Calculated properties

Au$_{3}$Cu in P6$_{3}$/mmc, No. 194 / rMS-RPBEl / formation energy: -0.04 eV atom⁻¹ [measured: Au3Cu (phase not stated): formation enthalpy = -16.1 kJ/mol (298 K)]
UPt$_{2}$ in Cmcm, No. 63 / hybrid DFT (HSE06) (remark: doubtful) / formation energy: -1.19 eV atom⁻¹
Al4Te3Se3 in Cm / DFT (r2SCAN) / formation energy: -0.79 eV atom⁻¹
Ti$_{6}$CoPt in I4/mmm, No. 139 / AM05 (remark: doubtful: it includes the strain energy of another functional's geometry) / formation energy: -0.34 eV atom⁻¹
Pt$_{5}$Cu in Cmmm, No. 65 / DFT-PBEsol / formation energy: -0.08 eV atom⁻¹
Au2ZnSnS4 in I-42m / DFT-PBEsol / formation energy: -0.25 eV atom⁻¹
PdSi$_{3}$ in Pmmn, No. 59 / PET-OMat-S (machine-learned potential) / formation energy: 0.02 eV atom⁻¹
PbCdSe$_{2}$ in P4/mmm, No. 123 / PET-OMat-S (machine-learned potential) / formation energy: -0.47 eV atom⁻¹
Ta$_{4}$Nb$_{5}$ in P$\bar{3}$m1, No. 164 / DFT-PBEsol / formation energy: 0.00 eV atom⁻¹
HfSn2S6, sheet / r²SCAN+rVV10 (remark: doubtful: it includes the strain energy of another functional's geometry) / formation energy: -0.91 eV atom⁻¹
Hg9Li in Pmmm / optB88-vdW (remark: doubtful: it includes the strain energy of another functional's geometry) / formation energy: -0.03 eV atom⁻¹
CrAl in Fd$\bar{3}$m, No. 227 / DFT-PBEsol / formation energy: -0.08 eV atom⁻¹
NbPdNi2Si4 in Pm / DFT-PBEsol / formation energy: -0.52 eV atom⁻¹
La$_{6}$C$_{2}$BiSb in Fm$\bar{3}$m, No. 225 / MACE-MPA-0 (machine-learned potential) / formation energy: -0.58 eV atom⁻¹
TiPt$_{2}$SSe$_{5}$ in P3m1, No. 156 / r²SCAN+rVV10 / formation energy: -0.73 eV atom⁻¹
Nb$_{7}$Ru in Im$\bar{3}$m, No. 229 / DFT-PBEsol / formation energy: -0.12 eV atom⁻¹
Ag$_{3}$AsO$_{4}$ in P$\bar{4}$3n, No. 218 / WC (remark: doubtful: it includes the strain energy of another functional's geometry) / formation energy: -0.52 eV atom⁻¹ [measured: formation enthalpy = -634.3 kJ/mol (298 K)]
In2B2Al3Sb7 in R3m / TM / formation energy: 0.28 eV atom⁻¹
NiAu$_{2}$CuSn$_{2}$ in Immm, No. 71 / DFT (r2SCAN) / formation energy: -0.08 eV atom⁻¹
Ca$_{3}$Al$_{2}$P$_{4}$ in C2/c, No. 15 / PET-OMat-S (machine-learned potential) / formation energy: -1.02 eV atom⁻¹
Ga$_{6}$N$_{2}$P$_{3}$As in Cm, No. 8 / DFT (r2SCAN) / formation energy: -0.37 eV atom⁻¹
Ag$_{2}$HgGeS$_{2}$Te$_{2}$ in Aem2, No. 39 / DFT (r2SCAN) / formation energy: -0.18 eV atom⁻¹
ScRuIn5 in P4/mmm / PET-OMat-S (machine-learned potential) / formation energy: -0.21 eV atom⁻¹
VB3 in R-3m / SCAN (remark: doubtful: it includes the strain energy of another functional's geometry) / formation energy: -0.49 eV atom⁻¹